Simulation summary

* Au2CuIn4 (space group #166): hybrid DFT (HSE06) density of states within about 0.2 eV of the Fermi level 0.344 states/eV per atom
* La3HfN2 (space group I4/mmm): revTPSS density of states within about 0.2 eV of the Fermi level 0.894 states/eV per atom